BaMgBiF in P4/nmm, no. 129, substitutional Ge impurity at the Bi site | the study of a defect (r2SCAN+rVV10, against HSE06's band edges) | defect formation energy for a midgap Fermi level, minimized over the allowed atomic chemical potentials 0.21 eV
GeAs₂Se₄ in R-3m, no. 166, substitutional In impurity at the As site | the study of a defect (r2SCAN+rVV10, against HSE06's band edges) | defect formation energy for a midgap Fermi level, minimized over the allowed atomic chemical potentials -0.12 eV | mid-gap defect formation energy minimised over sites and allowed chemical potentials -0.12 eV